Computed values

compound & symmetry & case & functional & result \\
\hline
TiSnS4 & - & sheet, -1.2% biaxial strain in its plane & GGA-PBE & DOS near E_F (about ±0.2 eV) 0.128 states/eV per atom; energy difference ΔE with respect to the unstrained lattice 3.151 meV per atom; average in-plane stress (tensile positive) -1.034 N/m \\
ordered Ge0.5Si1.5C3 & R3m & at 8 GPa & rev-vdW-DF2 & V/N 9.5 Å^3/atom \\